cubic BaCaTaNbO6 (space group F-43m) / PBEsol+DMFT / computed VBM–CBM gap 0.00 eV
TiCo2Al5 (space group I4/mmm) / EAM (force field) (remark: doubtful: it relaxed to a cell whose proportions differ from the given one's by over 8%; without LO-TO splitting) / maximum zone-center phonon frequency (no LO-TO splitting) 305 cm^-1